With transition-state theory on ωB97M-V//r2SCAN+rVV10, we obtain for the reaction Ru(EtCp)* + H2 → RuH(EtCp)* + H* (with that H on an atom that held the fragment) on hydroxylated monoclinic ZrO2(-111), with 4.5 bridging OH per nm², carrying the product of O-H* + Ru(EtCp)2 → O-Ru(EtCp)* + EtCpH (1.33 nm² cell, gas at 10 Pa) (remark: not checked against measurements; the precursor's own reaction is doubtful) a log10 of the rate constant from the adsorbed state in s⁻¹ at 250 °C of 7.3. With CCSD(T)//ωB97X-D3(BJ), we obtain for the reaction SeF6(g) → SeF5(g) + F(g) (remark: not checked against measurements) a ΔE_diss(0 K) of 3.96 eV. Calculations on a short-circuited Ir(001)/wurtzite AlN(0001)/Ir(001) capacitor (film thickness 8 cation planes, face-centered cubic iridium strained in-plane to match the film, atomically sharp interfaces, single-domain state) with r2SCAN+rVV10 (remark: not checked against measurements) yield a P_z(film center)/P_z(bulk) of 101 %. Calculations on an O atom (bonded to 3 In and 1 Zn; 3.97 Å from the defect) at interstitial H (charge -1; as a hydroxyl; nearest metals Ga at 2.4 Å, Zn at 2.5 Å, Zn at 2.5 Å, In at 2.5 Å and Zn at 2.6 Å) in amorphous In-Ga-Zn oxide (In:Ga:Zn = 2:1:3) with r²SCAN (remark: not checked against measurements; a learned potential made the glass; it may ionize in a larger cell; metals trap two of the electrons, and in HSE06 such forms are almost never as stable as charge +1; includes a lasting rearrangement of the glass; without the cell's charged background, about 0.2 eV higher per unit of positive charge; with the core hole its sign may differ) yield a ΔE_B(O 1s, initial state) with respect to the pristine-film O average of 0.42 eV and an initial-state ΔBE(O 1s) vs. the same atom without the defect of 0.15 eV.